We ran r²SCAN on a Ga atom (bonded to 4 O; 3.91 Å from the defect) at interstitial H (charge -1; as H on metal; nearest metals Zn at 1.6 Å, Zn at 1.8 Å, In at 2.7 Å, In at 2.7 Å and Zn at 3.2 Å) in InGaZnO4 in the amorphous state (remark: such values missed their lab check; a learned potential made the glass; usually not the lowest form at this charge; includes a lasting rearrangement of the glass) and found that its quadrupole coupling C_Q of ⁷¹Ga is 14.0 MHz and its field-gradient asymmetry η is 0.78.